Calculated properties

r2SCAN on r2SCAN+rVV10 geometries run on bare (111) face of Cu2O, surface Cu atom (bonded to O, and to Cl of the adsorbate; 0.7 Å below the adsorbate-free surface's top heavy atom) beside reacted SiHCl3 (split into Cl2HSi (on Cu and O) and Cl (on Cu)), adsorbed at an areal density of 0.81/nm² (remark: another termination may be more stable; the surface is metastable, as it has a lower form; includes a rearrangement of the slab; other products may be lower) finished: Bader effective charge of copper in the ground state = 0.50 e, net Bader charge of the core-ionized copper atom, core-hole charge included = 1.04 e